{"formula": "a bilayer of WSSe (S-W-Se from the bottom) on WSSe (Se-W-S from the bottom) in AbA BcB stacking", "case": "under a vertical pressure of 8 GPa, sites lettered from the bottom, anions in capitals", "xc": "HSE06 on r2SCAN+rVV10 geometries", "remark": "not checked against measurements", "splitting of the top two valence bands at K [meV]": 169, "mean electrostatic potential at the upper layer's atoms minus the lower's [mV]": -150.2}